r2SCAN run on NiTe2 (Pnnm) finished: ΔHf = -0.16 eV/atom [experimental value: NiTe2 (P-3m1): formation enthalpy -21 kcal/mol (298 K)]
PET-MAD-S 1.6 (machine-learned potential) run on LaMg2Zn2 (I4/mmm) finished: average volume per atom = 22.3 Å³ per atom
GAM run on AgC2N3 (Pnma), uniaxially strained by -3% along [001] finished: calculated energy gap = 3.87 eV
r2SCAN run on CuAl2Se3I (Cm), at a pressure of 2 GPa finished: calculated minimum direct energy gap = 1.741 eV
r2SCAN+D3(BJ) run on TePBr (P3m1) finished: average volume per atom = 26.6 Å³ per atom
HISS run on ordered Ga0.25Al0.75P0.75Sb0.25 (Cm), uniaxially strained by -3% along [010] (remark: without LO-TO splitting) finished: maximum zone-center phonon frequency (no LO-TO splitting) = 445 cm^-1
r2SCAN run on RhPtAl2 (Cmmm), lattice parameters set to RhNiAl2 values finished: N(E) within ~0.2 eV of EF = 0.474 states/eV per atom, average Fermi velocity = 5.655 10⁵ m/s, unscreened plasma energy averaged over polarisation directions = 6.266 eV, ρ0λ averaged over transport directions = 8.623 10⁻¹⁶ Ω m²
r2SCAN run on CSi7 (I-42m) finished: crystal density = 2.527 g/cm³, average nearest-neighbor distance = 2.096 Å, unit-cell parameter a = 5.173 Å, c = 10.24 Å, average distance from the C site to its 4 nearest neighbors = 1.947 Å